First-principles data

Task: estimate the PBEsol result for Cu2DyGe2 (I4/mmm).
Answer: shear modulus 61 GPa and Young's modulus 156 GPa

Task: estimate the r2SCAN+rVV10 result for HfCu4Te4 (I-42m).
Answer: shear modulus 29 GPa and Young's modulus 76 GPa

Task: estimate the r²SCAN result for PdP2 (palladium diphosphide) (C2/c).
Answer: shear modulus 66 GPa and Young's modulus 167 GPa

Task: estimate the r²SCAN result for Fe4NbTi (P-3m1).
Answer: shear modulus 90 GPa and Young's modulus 227 GPa